Simulation summary

| crystal | symmetry | case | theory | remark | formation energy [eV] |
|---|---|---|---|---|---|
| TaNb2WSe8 | Imm2 | neutral W-on-Nb antisite, 24-atom cell, from the pure elements | PET-OMat-S (machine-learned potential) | doubtful: it includes the strain energy of another functional's geometry | 0.84 |
| MgPt5Ga | P4/mmm | neutral vacancy on the Pt sublattice (12-fold site), 28-atom cell, from the pure elements | PBEsol | - | 1.10 |